{"formula": "CoSi2", "sg": "Fm-3m", "case": "cleavage through a sheet of Al on Si sites in the (111) plane, fluorite-type structure, 2.05 Al per nm² or 1 per 4 primitive cells of the plane, neutral cell, cut between atomic planes 1.53 Å apart, with Si outermost on both sides", "xc": "RPBE on rescaled r2SCAN geometries", "remark": "not checked against measurements", "change in unrelaxed cleavage energy per Al atom with respect to the pristine crystal [eV]": 0.17, "maximum traction under rigid separation (estimated at the r2SCAN peak-traction opening) [GPa]": 24.6, "relative shift of the maximum traction from the pure-crystal value, estimated at the opening of maximum traction in r2SCAN [%]": -2.3}